| Compound | System | Method | Remark | Result |
|---|---|---|---|---|
| S_O near the a-HfO2/monolayer MoS2 interface | interface 2, depth 0.9 Å into a-HfO2, 3 hafnium neighbors | HSE06+D3(BJ) | one site in one model; a nearby site is lower; a lower state of another sort isn't counted; includes a wider rearrangement of the stack; not converged with the cell's size; an unsure charge correction; this method missed its lab check | ε(+6/+2) − E_VBM (monolayer MoS2) 1.48 eV; ε(+6/+2) below the CBM of monolayer MoS2 0.64 eV; (+6/+2) charge transition level above the VBM of amorphous HfO2 2.39 eV; EC − Et (+6/+2, a-HfO2) 3.17 eV |
| V_S–H complex near the a-Al2O3/1L-MoS2 interface | 1.5 Å inside the MoS2 monolayer, measured from interface 1 | TASK | one site in one model; the passivant doesn't stay bonded at the defect; its depth differs with its charge; the same calculation in HSE06 missed its lab check | ε(+1/0) − E_VBM (monolayer MoS2) 0.76 eV |
| complex of one oxygen vacancy and 2 hydrogen atoms near the interface of amorphous SiO2 on single-layer MoS2 | z = 1.8 Å into amorphous SiO2, with z = 0 at interface 1 | HISS | one site in one model; one charge is only metastable; the passivant doesn't stay bonded at the defect; includes a wider rearrangement of the stack; an unsure charge correction; the same calculation in HSE06 missed its lab check | ε(+4/+2) − E_VBM (monolayer MoS2) -0.29 eV; ε(+4/0) − E_VBM (monolayer MoS2) -0.67 eV |